SiH2F* → SiHF* + H* on Co/Si-terminated CoSi(100) by harmonic transition-state theory on RPBE//rev-vdW-DF2 -> log10 of the forward rate constant in s⁻¹ at 200 °C 10.5, log10 of the forward rate constant in s⁻¹ at 300 °C 11.0, log10 of the forward rate constant in s⁻¹ at 400 °C 11.3, log10 k_b (s⁻¹ per site, unit coverages) at 300 °C 13.1
the reaction Ni(dmap)2(g) + 3 SiH2I2(g) → NiSi2(s) + CH3N(CH3)CH2C(CH3)O(g) + CH3CHCH2(g) + CH3NCH2(g) + SiI2(g) + H2(g) + H2O(g) + 4 HI(g), dmap: 1-dimethylamino-2-propoxide by r2SCAN+rVV10//rev-vdW-DF2 (remark: this method missed its lab check, putting depositions too far uphill) -> E_elec(products) − E_elec(reactants) 4.91 eV, reaction Gibbs energy at 200 °C with all gaseous species at partial pressures of 1 bar -0.20 eV, reaction Gibbs energy at 300 °C with all gaseous species at partial pressures of 1 bar -1.15 eV, reaction Gibbs energy at 400 °C with all gaseous species at partial pressures of 1 bar -2.10 eV
low-density amorphous InGaZnO4 (5.24 g/cm³), Zn atom (bonded to 4 O; 2.47 Å from the defect) at interstitial H (charge +1; as a hydroxyl; nearest metals Ga at 2.3 Å, Zn at 2.5 Å, In at 2.6 Å, Ga at 2.8 Å and Zn at 3.4 Å) by HSE06 on r2SCAN geometries (remark: such values missed their lab check; a learned potential made the glass; includes a lasting rearrangement of the glass) -> electric quadrupole interaction constant C_Q(⁶⁷Zn) -14.1 MHz
Si(100)-(2×1) bearing one H and one OH per dimer, with the OH groups lined up along one side of the row, etch step (*Si)2(*SiH)Si(OH) + HF(g) + HF(g) → (*Si)(*SiH)SiF(OH) + *SiH + HF(g) (HF breaking the Si-Si back bond, with a second HF as the proton's relay), cell area 1.18 nm² by transition-state theory on r2SCAN+rVV10 (remark: this method missed its lab check on barriers) -> log10 k_ads→TS (s⁻¹) at 25 °C, adsorbed state as reactant -11.6, log10 k_ads→TS (s⁻¹) at 250 °C, adsorbed state as reactant -0.9, log10 k_ads→TS (s⁻¹) at 600 °C, adsorbed state as reactant 5.0